(0001) surface of LaF3, ligand transfer F* + CF3COOH → CF3COO* + HF, which hands CF3COO to a top La atom (originally bonded to 9 F), 1.33 nm² slab cell / r2SCAN+rVV10 (remark: the saddle covers only part of the step; the saddle may be that of another motion) / O-La separation at the saddle point (bond formed in the reaction): 2.58 Å / H-F separation at the saddle point (bond formed in the reaction): 0.98 Å / r(H-O) at the TS, bond broken: 1.50 Å / ω_imag at the TS, lower bound on its absolute value: 34 cm-1